Simulation summary

When V4MoCAs4 (space group P3m1) is calculated with PET-OMat-S (machine-learned potential), the GH is 100.0 GPa, the VRH-averaged elastic modulus E is 250.1 GPa, the elastic stiffness c11 is 241.3 GPa, the elastic stiffness c12 is 83.73 GPa, the elastic stiffness c13 is 137.1 GPa and the elastic stiffness c33 is 360.7 GPa.

When Ga2AlSbAs2 (space group I-4m2) is calculated with PBE, the GH is 35.51 GPa, the VRH-averaged elastic modulus E is 88.05 GPa, the elastic stiffness c11 is 111.1 GPa, the elastic stiffness c12 is 19.54 GPa, the elastic stiffness c13 is 39.57 GPa and the elastic stiffness c33 is 88.22 GPa.

We ran PBEsol on rock-salt MgSe (space group Fm-3m) and found that its GH is 44.51 GPa, its VRH-averaged elastic modulus E is 108.8 GPa, its elastic stiffness c11 is 127.7 GPa, its elastic stiffness c12 is 33.93 GPa and its elastic stiffness c44 is 42.99 GPa.

When Ga3P2As (space group P3m1) (on the lattice of In3P2As) is calculated with PET-OMAD-S (machine-learned potential), the GH is 32.07 GPa, the VRH-averaged elastic modulus E is 65.37 GPa, the elastic stiffness c11 is 67.19 GPa, the elastic stiffness c12 is 1.92 GPa, the elastic stiffness c13 is -1.08 GPa and the elastic stiffness c33 is 70.09 GPa.

When AgCuAl2 (space group R3m) is calculated with PET-OMat-S (machine-learned potential), the GH is 44.65 GPa, the VRH-averaged elastic modulus E is 116.8 GPa, the elastic stiffness c11 is 148.1 GPa, the elastic stiffness c12 is 78.87 GPa, the elastic stiffness c13 is 65.38 GPa and the elastic stiffness c33 is 202.0 GPa.

We ran CHGNet 0.3.0 (machine-learned potential) on Li2TiTeO6 (space group Pmm2) and found that its GH is 45.29 GPa, its VRH-averaged elastic modulus E is 116.7 GPa, its polycrystalline Poisson's ratio ν (Hill average) is 0.288, its longitudinal wave speed cL in a polycrystal is 6.206 km s⁻¹, its polycrystalline transverse sound velocity is 3.387 km s⁻¹ and its Debye temperature derived from elastic moduli is 491.2 K.

When KSrFe4As4 (space group C2/m) is calculated with SevenNet-0 (machine-learned potential), the GH is 25.92 GPa, the VRH-averaged elastic modulus E is 67.26 GPa, the polycrystalline Poisson's ratio ν (Hill average) is 0.298, the longitudinal wave speed cL in a polycrystal is 3.994 km s⁻¹, the polycrystalline transverse sound velocity is 2.143 km s⁻¹ and the Debye temperature derived from elastic moduli is 266.4 K.

We ran GFN1-xTB (tight binding) on GeSi2 (space group Imma) and found that its GH is 42.43 GPa and its VRH-averaged elastic modulus E is 108.4 GPa.